Computed values

Crystal  Case  Theory  Remark  Result
the reaction MoO2I2* → MoO2I* + I* on Mo(110)  -  optB88-vdW//rev-vdW-DF2  this method puts whole depositions too far uphill; a bond is so stretched that an adsorbate may be little more than its pieces  Δ_rE for separately adsorbed species -0.38 eV
clean Ru(0001) surface  reaction MoCl5 → MoCl4* + Cl* at a full inhibitor layer of butanal (bound by butanal → C4H7O* + ½ H2; 3.8 per nm²), less one molecule per cell,, 1.57 nm² cell  optB88-vdW//r2SCAN+rVV10  not checked against measurements; the inhibitors move aside, over an unknown barrier  ΔE_r for forming the adsorbed products from the non-interacting reactants -3.67 eV